Simulation summary

crystal	case	method	remark	C_Q (e²qQ/h) of ¹⁷O [MHz]
InGaZnO4 with an amorphous structure	O atom (bonded to 2 In, 1 Ga and 1 Zn; 2.46 Å from the defect) at an O vacancy holding one H (charge -1; as H on metal; the missing O was bonded to 3 In and 1 Ga; nearest metals Ga at 2.0 Å, Ga at 2.2 Å, In at 2.3 Å, In at 2.3 Å and In at 2.9 Å)	HSE06 on r2SCAN geometries	such values missed their lab check; a learned potential made the glass; metals trap two of the electrons, and in HSE06 such forms are almost never as stable as charge +1; includes a lasting rearrangement of the glass	-2.72